With WC, we obtain for the (010) surface of orthorhombic TiSiGe (Fdd2) (film thickness 8.6 Å) (remark: doubtful: it includes the strain energy of another functional's geometry) a surface energy per unit area of 1.97 J/m2.